According to RPBE//r2SCAN+rVV10, the removal of one surface atom as Ru(g) on Ru(10-10) surface carrying 6.5 adsorbed oxygen atoms per nm², with no termination before adsorption (0.92 nm² cell) (remark: not checked against measurements; an upper bound; r2SCAN+rVV10's magnetism here may be an artefact) has an E_removal (easiest site found, any ligands from the surface) of 6.81 eV. According to r2SCAN+rVV10, the removal of one surface atom as InBr3(g) on initially clean InP(110) with 6.1 adsorbed HBr molecules per nm² (1.47 nm² cell) (remark: not checked against measurements; a rebuilt layer, which a real surface needn't reach; an upper bound) has an E_removal (easiest site found, any ligands from the surface) of 1.87 eV. At the rev-vdW-DF2//r2SCAN+rVV10 level, the removal of one surface atom as HfF4(g) on initially adsorbate-free monoclinic HfO2(001) (restructured, HF uptake of 5.7 molecules nm⁻²) (1.05 nm² cell) (remark: not checked against measurements; a rebuilt layer, which a real surface needn't reach; an upper bound) shows an E_removal (easiest site found, any ligands from the surface) of 4.86 eV. At the r2SCAN+rVV10 level, the removal of one surface atom as Ni(g) on (010) face of orthorhombic NiSi (Pnma, b shortest), initially bare, with iodine adsorbed at an areal density of 3.5 atoms nm⁻² (1.13 nm² cell) (remark: not checked against measurements; a rebuilt layer, which a real surface needn't reach; an upper bound; the starting surface has a lower form) shows an E_removal (easiest site found, any ligands from the surface) of 5.80 eV. According to r2SCAN+rVV10, the removal of one surface atom as H2O(g) on HF-adsorbed bixbyite Y2O3(111) (9.3 HF/nm², initially bare) (1.94 nm² cell) (remark: not checked against measurements; a rebuilt layer, which a real surface needn't reach; an upper bound) has an E_removal (easiest site found, any ligands from the surface) of 0.84 eV. According to RPBE//r2SCAN+rVV10, the removal of one surface atom as SiF2(g) on Si(110), with one H on each top Si atom, after adsorbing 1.6 HF per nm² (1.25 nm² cell) (remark: not checked against measurements; a rebuilt layer, which a real surface needn't reach; an upper bound) has an E_removal (easiest site found, any ligands from the surface) of 0.94 eV. According to r2SCAN+rVV10, the removal of one surface atom as GeF4(g) on initially bare Si0.5Ge0.5(100), with buckled dimers (p(2×2)), after adsorbing 3.3 HF per nm² (1.23 nm² cell) (remark: not checked against measurements; an upper bound; one random arrangement of the alloy) has an E_removal (easiest site found, any ligands from the surface) of 9.24 eV. At the rev-vdW-DF2//r2SCAN+rVV10 level, the removal of one surface atom as ZnBr2(g) on initially bare amorphous InGaZnO4 surface after substitution of 2 Br for each of 1.7 O atoms per nm² (1.16 nm² cell) (remark: not checked against measurements; an upper bound; one patch of a glass that a learned potential made) shows an E_removal (easiest site found, any ligands from the surface) of 2.69 eV. According to RPBE//r2SCAN+rVV10, the removal of one surface atom as AlCl3(g) on Cl-covered NiAl(110) at a coverage of 13.0 Cl atoms/nm², starting from the clean surface (0.92 nm² cell) (remark: not checked against measurements; a rebuilt layer, which a real surface needn't reach; an upper bound; r2SCAN+rVV10's magnetism here may be an artefact) has an E_removal (easiest site found, any ligands from the surface) of -0.27 eV. According to r2SCAN+rVV10, the removal of one surface atom as AlF3(g) on Al(111) surface carrying 7.3 adsorbed fluorine atoms per nm², with no termination before adsorption (0.83 nm² cell) (remark: not checked against measurements; a rebuilt layer, which a real surface needn't reach; an upper bound) has an E_removal (easiest site found, any ligands from the surface) of 2.32 eV. At the RPBE//r2SCAN+rVV10 level, the removal of one surface atom as Pd(g) on Pd(111) surface carrying 11.4 adsorbed hydrogen atoms per nm², with no termination before adsorption (0.79 nm² cell) (remark: not checked against measurements; an upper bound; its electronic state is in doubt; r2SCAN+rVV10's magnetism here may be an artefact) shows an E_removal (easiest site found, any ligands from the surface) of 3.90 eV. At the RPBE//r2SCAN+rVV10 level, the removal of one surface atom as ZnCl2(g) on initially pristine wurtzite ZnO(10-10) with HCl adsorbed at 6.0 nm⁻² (1.34 nm² cell) (remark: not checked against measurements; an upper bound) shows an E_removal (easiest site found, any ligands from the surface) of 0.50 eV. At the r2SCAN+rVV10 level, the removal of one surface atom as TiF4(g) on initially clean (100) surface of TiN after 8.4 N per nm² have each been replaced by 3 F (0.71 nm² cell) (remark: not checked against measurements; a rebuilt layer, which a real surface needn't reach; an upper bound) shows an E_removal (easiest site found, any ligands from the surface) of 2.66 eV. According to rev-vdW-DF2//r2SCAN+rVV10, the removal of one surface atom as H2O(g) on TiO2(110) (rutile, initially clean) + 5.2 HBr(ads) per nm² (1.15 nm² cell) (remark: not checked against measurements; an upper bound; sensitive to the slab's thickness) has an E_removal (easiest site found, any ligands from the surface) of 1.97 eV. At the rev-vdW-DF2//r2SCAN+rVV10 level, the removal of one surface atom as IrCl3(g) on initially bare Ir(111), after adsorbing 15.7 Cl per nm² (0.76 nm² cell) (remark: not checked against measurements; a rebuilt layer, which a real surface needn't reach; an upper bound) shows an E_removal (easiest site found, any ligands from the surface) of 3.41 eV. At the r2SCAN+rVV10 level, the removal of one surface atom as LaCl3(g) on rearranged hydroxylated (OH-terminated) hexagonal La2O3(0001) surface at an adsorbed HCl coverage of 6.7 nm⁻² (1.20 nm² cell) (remark: not checked against measurements; a rebuilt layer, which a real surface needn't reach; an upper bound) shows an E_removal (easiest site found, any ligands from the surface) of 5.32 eV.